LAK + Boltzmann transport predicts that C54 TiSi2(001) roughened by a half-monolayer strip of its own atoms between two straight steps (steps about 12.4 Å apart, 118 Å² surface cell, with a the shortest axis and c the longest) (remark: the same calculation in r2SCAN missed its lab check on pure metals; the bare face reconstructs in this cell) has a drift-momentum loss fraction 1 − p on electron scattering (specular = 0) of 0.701, a (ρ_film − ρ0)·t/2 for a thick film with two identical surfaces, averaged over current directions of 11.47 μΩ cm nm, a thickness times the resistivity added by one surface of a thick film, for [1-10] current running along the steps of 9.43 μΩ cm nm and an added resistivity times thickness per surface of a thick film (current perpendicular to [1-10], across the steps) of 13.55 μΩ cm nm.